{"formula": "ordered Mg0.5Hg0.5SnAs1.5P0.5", "sg": "P1", "xc": "SCAN", "remark": "doubtful: it includes the strain energy of another functional's geometry", "energy of mixing from MgHgSn2As4 and MgHgSn2P4 in the I-4 structure [meV/atom]": 2.089}